First-principles data

C-type Y2O3, N atom occupying an O lattice site, C1 geometry, q = -1; DFT-r2SCAN; ⟨d(N–Y)⟩ over 4 Y neighbors of the defect N 2.238 Å; total magnetic moment (spin contribution) 0 Bohr magnetons